Computed values

When the initial uptake of tetrakis(dimethylamido)titanium after the inhibitor (dimethylamino)trimethylsilane (100 Pa; a full layer wherever it stays) on bare Ru(0001) versus amorphous TiO2 with 4.1 OH per nm² (precursor at 10 Pa) is calculated with transition-state theory on r²SCAN+rVV10 (no better than guessing on published processes) (remark: this method missed its lab check on sticking probabilities; first steps on ideal surfaces, not a film's selectivity; one patch of a glass that a learned potential made; the limits are for a further step that takes 1 s or no time; this approach missed its lab check on selectivity; uptake on Ru(0001) may be too high; uptake on TiO2 is rough), the lower bound on the orders of magnitude by which uptake is faster on Ru(0001) than on TiO2 at 150 °C is 15.4, the lower bound on the orders of magnitude by which uptake is faster on Ru(0001) than on TiO2 at 250 °C is 12.5, the lower bound on the orders of magnitude by which uptake is faster on Ru(0001) than on TiO2 at 350 °C is 10.6, the upper bound of log_10(r_Ru(0001)/r_TiO2), r = uptake rate, at 150 °C is 16.9, the upper bound of log_10(r_Ru(0001)/r_TiO2), r = uptake rate, at 250 °C is 13.8 and the upper bound of log_10(r_Ru(0001)/r_TiO2), r = uptake rate, at 350 °C is 11.7.